r2SCAN run on monoclinic LaPN2 (space group C2/c, monoclinic) finished: average volume per atom = 17.5 Å³/atom